Simulation summary

Compound; Symmetry; System; Functional; Remark; Result
Mn2Te3 (10-11) surface; P63/mcm, #193; 6.1 Å thick; DFT-HSE06; -; net moment 1.6 μB per atom
Fe4Co4Ni5; I4/m; neutral Ni vacancy (next to 4 Fe and 8 Ni), 26-atom cell, from the pure elements; DFT-PBEsol; -; defect formation energy 1.9 eV
MoSi2-type Ti2Pd; -; point defect Na_{Ti}, on 1 of 18 sublattice sites; DFT-r2SCAN; doubtful; substitution energy 2.7 eV
MoRu3Ge4; R3, #146; -; LAK; -; density of states within about 0.4 eV of the Fermi level 0.582 states/eV per atom
Ti8Si2CN3; Cm, #8; -; DFT-r2SCAN; -; "density of states within about 0.4 eV of the Fermi level 0.473 states/eV per atom; energy of mixing from Ti4SiN2 and Ti4SiC2 in the Cmcm structure -7.116 meV/atom"
BaMg2AgGa; I4mm; (100) surface, 4.7 Å film; DFT-HSE06; doubtful: it includes the strain energy of another functional's geometry; surface energy 0.7 J/m²
PdNi4; -; (110) film, about 8 Å thick ({210} on the underlying cubic axes), with Fe for the outermost Ni; DFT-HSE06; -; calculated band gap 0.0 eV
Ba3Au; -; (11-20) film, about 14 Å thick, with Ag for the outermost Au; DFT-PBEsol; -; work function 2.5 eV
Rb2CdO2; Pbcn; (010) surface, 9.5 Å film; DFT-PBEsol; -; calculated band gap 1.0 eV
ordered Cd0.5Hg0.5As2; F222, #22; -; PBEsol+D3; -; density of states within about 0.4 eV of the Fermi level 0.127 states/eV per atom
Ca6As3O2; Fmmm, #69; -; DFT (LDA); -; density of states within about 0.4 eV of the Fermi level 0.526 states/eV per atom
Y2Pd6P3; P31m, #157; point defect Hf_{Y}, on 1 of 6 sublattice sites; PET-OMAD-S (machine-learned potential); -; substitution energy 1.5 eV